First-principles data

1. the third transition state in the aqueous cleavage of the Si-O bond of Si(OSi(OH)3)(OH)2-OSi(OH)3 (a cluster model of SiO2) by HF with H3O⁺, 3 further explicit waters, etchant at 1 mol/L, its parts already together, associative path; at this point: H transfer: ωB97M-V/SMD//B3LYP-D4 Si(central)–O(leaving) Wiberg index 0.41, IAO net charge q(Si) of the central atom 1.94 e, charge of the departing O atom in the intrinsic atomic orbital basis -0.93 e
2. the second transition state in the aqueous cleavage of the Si-O bond of Si(OSiH3)2(NH2)-OSiH3 (a cluster model of silicon oxynitride) by acid hydrolysis with H3O⁺, 3 further explicit waters, etchant at 1 mol/L, associative path; at this point: H transfer: ωB97M-V/SMD//B3LYP-D4 Si(central)–O(leaving) Wiberg index 0.71, IAO net charge q(Si) of the central atom 1.87 e, charge of the departing O atom in the intrinsic atomic orbital basis -1.01 e
3. first transition state in the aqueous cleavage of the Si-O bond of Si(OH)3-OGe(OH)3 (a cluster model of SiGe's oxide) by water (helped by H3PO4), 3 further explicit waters, etchant at 1 mol/L, associative path; at this point: Si-O forms: ωB97M-V/SMD//B3LYP-D4 Si(central)–O(leaving) Wiberg index 0.73, IAO net charge q(Si) of the central atom 1.90 e, charge of the departing O atom in the intrinsic atomic orbital basis -0.98 e, WBI of the forming Si–O bond 0.22
4. second intermediate in the aqueous cleavage of the Si-O bond of Si(OSiH3)F2-OSiH3 (a cluster model of SiO2) by water (helped by F⁻), 3 further explicit waters, etchant at 1 mol/L, associative path; at this point: adduct: ωB97M-V/SMD//B3LYP-D4 Si(central)–O(leaving) Wiberg index 0.65, IAO net charge q(Si) of the central atom 1.94 e, charge of the departing O atom in the intrinsic atomic orbital basis -1.01 e